DFT results

a Pca2_1 HfO2 (111) slab in vacuum (10 cation layers) (polar axis c, with 1 × (F⁻ added on the positive face and O replaced by F on the negative face) per 45 Å² cell) was studied in r2SCAN+rVV10 (remark: not checked against measurements), where its expansion (+) or contraction (−) of the 1–2 cation layer spacing relative to bulk (numbering starts at the face the polarization points toward) equals 0.1 %, its expansion (+) or contraction (−) of the 2–3 cation layer spacing relative to bulk (numbering starts at the face the polarization points toward) equals -0.1 %, its expansion (+) or contraction (−) of the 3–4 cation layer spacing relative to bulk (numbering starts at the face the polarization points toward) equals 0.0 %, its expansion (+) or contraction (−) of the 4–5 cation layer spacing relative to bulk (numbering starts at the face the polarization points toward) equals 0.0 %, its expansion (+) or contraction (−) of the 5–6 cation layer spacing relative to bulk (numbering starts at the face the polarization points toward) equals 0.0 % and its expansion (+) or contraction (−) of the 6–7 cation layer spacing relative to bulk (numbering starts at the face the polarization points toward) equals 0.0 %. a freestanding (100)-oriented antipolar Pbca Hf0.5Zr0.5O2 thin film with a thickness of 7 cation layers (indexed on a 10.0 × 5.2 × 5.1 Å cell, Hf and Zr in alternate planes, bare) was studied in r2SCAN+rVV10 (remark: this method missed its lab check), where its Δd_1,2/d_bulk (cation layers counted from the higher-vacuum-level face) equals -2.2 %, its Δd_2,3/d_bulk (cation layers counted from the higher-vacuum-level face) equals 12.6 %, its Δd_3,4/d_bulk (cation layers counted from the higher-vacuum-level face) equals -0.4 % and its Δd_4,5/d_bulk (cation layers counted from the higher-vacuum-level face) equals 0.0 %.